Simulation summary

## Ag at the Σ11 (113)[1-10] symmetric tilt grain boundary in bcc Mo, substituting for Mo, 1.01 solute atoms per nm²
r²SCAN + Landauer transport results
remark: this method missed its lab check on pure metals' clean boundaries; may not be converged
ΔRA relative to the clean boundary: 0.024 fΩ m²
resistance-area product: 0.882 fΩ m²
electron reflection coefficient R (mean): 51.8 %
Landauer G/A: 0.5876 ×10¹⁵ S/m²

## Cl at the Σ9 (114)[1-10] symmetric tilt boundary in body-centred cubic W, interstitial, 2.35 solute atoms per nm²
LAK + Landauer transport results
remark: the same calculation in r2SCAN missed its lab check on pure metals' clean boundaries; may not be converged
ΔRA relative to the clean boundary: 0.4 fΩ m²
resistance-area product: 1.94 fΩ m²
electron reflection coefficient R (mean): 59.8 %
Landauer G/A: 0.3079 ×10¹⁵ S/m²

## F at the Σ3 (111)[1-10] symmetric tilt grain boundary (coherent twin) in fcc Al, substituting for Al, 1.21 solute atoms per nm²
r²SCAN + Landauer transport results
remark: this method missed its lab check on pure metals' clean boundaries; the solute hardly binds there; the solute's site lies off the boundary plane; may not be converged
ΔRA relative to the clean boundary: 0.066 fΩ m²
resistance-area product: 0.202 fΩ m²
electron reflection coefficient R (mean): 22.0 %
Landauer G/A: 1.090 ×10¹⁵ S/m²

## cobalt impurity at a Σ13 (510)/[001] symmetric tilt grain boundary in face-centered cubic copper, substituting for Cu, 1.02 solute atoms per nm²
r²SCAN + Landauer transport results
remark: this method missed its lab check on pure metals' clean boundaries; the functionals differ widely on the added resistance; what a magnetic solute adds depends strongly on the functional; may not be converged
ΔRA relative to the clean boundary: 0.006 fΩ m²
resistance-area product: 0.118 fΩ m²
electron reflection coefficient R (mean): 11.8 %
Landauer G/A: 0.9962 ×10¹⁵ S/m²

## P substituting for Cu at the Σ5 (310)[001] symmetric tilt grain boundary in θ-CuAl2, 2.2 solute atoms per nm²
PBEsol + Landauer transport results
remark: the same calculation in r2SCAN missed its lab check on pure metals' clean boundaries; may include another fault beside the boundary; may not be converged
ΔRA relative to the clean boundary: 0.233 fΩ m²
resistance-area product: 0.680 fΩ m²
electron reflection coefficient R (mean): 39.4 %
Landauer G/A: 0.5793 ×10¹⁵ S/m²

## Si at the grain boundary of a Σ5 (001) twist bicrystal of fcc Ir, substituting for Ir, 2.71 solute atoms per nm²
PBEsol + Landauer transport results
remark: the same calculation in r2SCAN missed its lab check on pure metals' clean boundaries; may not be converged
ΔRA relative to the clean boundary: 0.057 fΩ m²
resistance-area product: 0.658 fΩ m²
electron reflection coefficient R (mean): 57.3 %
Landauer G/A: 0.8710 ×10¹⁵ S/m²

## Sn substituting for Al at the Σ3 (111)[1-10] symmetric tilt grain boundary in CsCl-type RuAl, 1.62 solute atoms per nm²
LAK + Landauer transport results
remark: the same calculation in r2SCAN missed its lab check on pure metals' clean boundaries; may not be converged
ΔRA relative to the clean boundary: -0.2 fΩ m²
resistance-area product: 1.32 fΩ m²
electron reflection coefficient R (mean): 64.7 %
Landauer G/A: 0.4890 ×10¹⁵ S/m²

## P_Si at the Σ3 (112)[1-10] STGB in fluorite-type CoSi2, 0.96 solute atoms per nm²
LAK + Landauer transport results
remark: the same calculation in r2SCAN missed its lab check on pure metals' clean boundaries; the solute hardly binds there; the solute's site lies off the boundary plane; may not be converged
ΔRA relative to the clean boundary: 0.030 fΩ m²
resistance-area product: 1.83 fΩ m²
electron reflection coefficient R (mean): 59.6 %
Landauer G/A: 0.3252 ×10¹⁵ S/m²

## Mo substituting for Si at the (131) twin boundary in C54 TiSi2, 1.37 solute atoms per nm², with a the shortest axis and c the longest
PBEsol + Landauer transport results
remark: the same calculation in r2SCAN missed its lab check on pure metals' clean boundaries; may not be converged
ΔRA relative to the clean boundary: 0.020 fΩ m²
resistance-area product: 1.94 fΩ m²
electron reflection coefficient R (mean): 54.7 %
Landauer G/A: 0.2822 ×10¹⁵ S/m²

## W substituting for Ni at the (101) twin boundary in MnP-type NiSi, 0.99 solute atoms per nm²
LAK + Landauer transport results
remark: the same calculation in r2SCAN missed its lab check on pure metals' clean boundaries; a lower structure may exist; may not be converged
ΔRA relative to the clean boundary: 0.33 fΩ m²
resistance-area product: 2.09 fΩ m²
electron reflection coefficient R (mean): 56.3 %
Landauer G/A: 0.2700 ×10¹⁵ S/m²

## molybdenum on the Al sublattice at the Σ5 (310)[001] symmetric tilt grain boundary in L1₂-ordered Al3Sc, 1.89 solute atoms per nm²
LAK + Landauer transport results
remark: the same calculation in r2SCAN missed its lab check on pure metals' clean boundaries; may not be converged
ΔRA relative to the clean boundary: -0.010 fΩ m²
resistance-area product: 1.80 fΩ m²
electron reflection coefficient R (mean): 51.0 %
Landauer G/A: 0.2830 ×10¹⁵ S/m²

## ruthenium-containing Σ = 3 (112)[1-10] symmetrical tilt boundary in face-centred cubic Rh, substituting for Rh, 1.41 solute atoms per nm²
LAK + Landauer transport results
remark: the same calculation in r2SCAN missed its lab check on pure metals' clean boundaries; the solute hardly binds there; the solute's site lies off the boundary plane; may not be converged
ΔRA relative to the clean boundary: 0.012 fΩ m²
resistance-area product: 0.359 fΩ m²
electron reflection coefficient R (mean): 45.6 %
Landauer G/A: 1.269 ×10¹⁵ S/m²

## Cu substituting for Al at the Σ7 (321)[-111] symmetric tilt grain boundary in CsCl-type NiAl, 1.09 solute atoms per nm²
PBEsol + Landauer transport results
remark: the same calculation in r2SCAN missed its lab check on pure metals' clean boundaries; may not be converged; the boundary changed form in its last relaxation
ΔRA relative to the clean boundary: 0.020 fΩ m²
resistance-area product: 0.730 fΩ m²
electron reflection coefficient R (mean): 43.3 %
Landauer G/A: 0.5940 ×10¹⁵ S/m²

## Sn at the (11-24)[1-100] symmetric tilt boundary in hexagonal close-packed Ru, substituting for Ru, 1.55 solute atoms per nm²
PBEsol + Landauer transport results
remark: the same calculation in r2SCAN missed its lab check on pure metals' clean boundaries; may not be converged
ΔRA relative to the clean boundary: -0.048 fΩ m²
resistance-area product: 0.693 fΩ m²
electron reflection coefficient R (mean): 54.9 %
Landauer G/A: 0.7921 ×10¹⁵ S/m²